DFT-r2SCAN run on La2Pt6P3 (space group I41/amd) finished: ⟨ε2^inter⟩ (800–2500 nm) = 25
DFT-r2SCAN run on LaAuGa (space group Pnma) finished: ⟨ε2^inter⟩ (800–2500 nm) = 31
DFT-r2SCAN run on Pa9O2N14 (space group P-3) finished: ⟨ε2^inter⟩ (800–2500 nm) = 1.7
DFT-r2SCAN run on Hf2CuP (space group P2_1/m) finished: ⟨ε2^inter⟩ (800–2500 nm) = 22